Simulation summary

gas-phase reaction ZnEt2(AsH3) → ZnEt2 + AsH3 | PBE0-D3(BJ) (remark: a ligand is only loosely held) | d(Zn-As) to the leaving ligand in the reactant: 3.197 Å | total Wiberg-Mayer bond index to the leaving ligand: 0.04 | Bader charge of the leaving ligand in the reactant: 0.03 e | vertical bond dissociation energy, electronic energy only: 19 kJ/mol